Calculated properties

Compound & Theory & Valence offset (film less substrate) [eV] & Conduction offset (film less substrate) [eV] \\
\hline
film of SrTa$_{2}$O$_{6}$(100) (Pnma) on LaAlO$_{3}$(110) (Pm$\bar{3}$m) & r2SCAN+rVV10 with HSE06 band edges & -0.67 & -0.74 \\